NiAs-type BeSe / DFT (LDA) / volume: 14 Å³ per atom
V2OF5 in C2, #5, (001) biaxial strain, ε = -1.2% / SevenNet-l3i5 (machine-learned potential) / volume: 14 Å³ per atom
AgAu5Sb in P4/mmm, #123, (100) biaxial strain, ε = -3% / vdW-DF / volume: 21 Å³ per atom
ZnSc3N in Cmcm, #63 / DFT-PBEsol / volume: 17 Å³ per atom
Ir4MoHf5 in P4/mmm, #123 / HISS / volume: 17 Å³ per atom
Pb2ScLiO6 in R3, #146 / DFT-PBEsol / volume: 13 Å³ per atom
LaCuOTe in P4/nmm / DFT-r2SCAN / volume: 20 Å³ per atom
ZnNiY2 in P4/mmm, #123 / WC / volume: 20 Å³ per atom